According to r2SCAN meta-GGA, K(O2)4 (P1) has a CBM effective mass of 7.80 m_e.

According to r2SCAN+U, monoclinic FrNiNbO2F4 (C2, monoclinic) has a CBM effective mass of 2.00 m_e.